{"compound": "TaMo₄", "space_group": "C2/m", "method": "r2SCAN", "N(E) within ~0.2 eV of EF [states/eV per atom]": 0.484}
{"compound": "HfFe₅B₂", "space_group": "Immm", "method": "MS-B86bl", "N(E) within ~0.2 eV of EF [states/eV per atom]": 0.472, "DOS spin polarization near EF [%]": -13.78, "largest on-site spin moment [Bohr magnetons]": 2.142}
{"compound": "TaZn₇", "space_group": "Fm3̄m", "system": "-1.5% uniaxial deformation along [111]", "method": "OFR2", "N(E) within ~0.2 eV of EF [states/eV per atom]": 0.270, "uniaxial stress (tension positive) [GPa]": -2.350}
{"compound": "ZrIr₂Si", "space_group": "Cmcm", "system": "-2.25% biaxial strain in (010), no Poisson relaxation", "method": "PBEsol", "N(E) within ~0.2 eV of EF [states/eV per atom]": 0.543, "E_strain [meV/atom]": 31.65, "half-trace of the in-plane stress tensor (compression negative) [GPa]": -15.47}
{"compound": "ordered W₀.₄Mo₀.₆", "space_group": "C2/m", "system": "at the lattice parameters of Nb₂Mo₃", "method": "LDA", "N(E) within ~0.2 eV of EF [states/eV per atom]": 0.565}
{"compound": "Co₂S", "space_group": "Cmcm", "system": "[001], [100] shear strain component = +4.5%", "method": "LDA", "N(E) within ~0.2 eV of EF [states/eV per atom]": 0.990}
{"compound": "In₃GeN", "space_group": "Pm3̄m", "system": "pressurized to 12 GPa", "method": "LDA", "N(E) within ~0.2 eV of EF [states/eV per atom]": 0.192}
{"compound": "CaZnBiSb", "space_group": "I4/mmm", "system": "+1% biaxial strain in (100), no Poisson relaxation", "method": "HSE06", "N(E) within ~0.2 eV of EF [states/eV per atom]": 0.123, "E_strain [meV/atom]": 1.514, "half-trace of the in-plane stress tensor (compression negative) [GPa]": 0.837}
{"compound": "WFe₂Ni", "space_group": "P4/mmm", "system": "biaxially strained by -1.6% in the (001) plane", "method": "r2SCAN", "N(E) within ~0.2 eV of EF [states/eV per atom]": 0.519, "average Fermi velocity [10⁵ m/s]": 3.752, "DOS spin polarization near EF [%]": -33.68, "largest on-site spin moment [Bohr magnetons]": 1.735, "M_orb for the most magnetic atomic species [Bohr magnetons]": 0.040, "E_strain [meV/atom]": 6.953}
{"compound": "Au₄InSn₂Sb", "space_group": "I4/mmm", "method": "HSE06", "N(E) within ~0.2 eV of EF [states/eV per atom]": 0.403}
{"compound": "Sc₂Pt₆B", "space_group": "Fm3̄m", "method": "LDA", "remark": "doubtful: the average over energy may be far from the value at the Fermi level itself, and can even change the other way", "N(E) within ~0.2 eV of EF [states/eV per atom]": 0.740}
{"compound": "Sr₂AuAl", "space_group": "Amm2", "method": "r2SCAN", "N(E) within ~0.2 eV of EF [states/eV per atom]": 0.728, "average Fermi velocity [10⁵ m/s]": 4.087, "G_Hill [GPa]": 12.43, "polycrystalline Young's modulus (Hill) [GPa]": 33.28, "ν_VRH": 0.339, "longitudinal acoustic velocity (polycrystalline average) [km s⁻¹]": 3.129}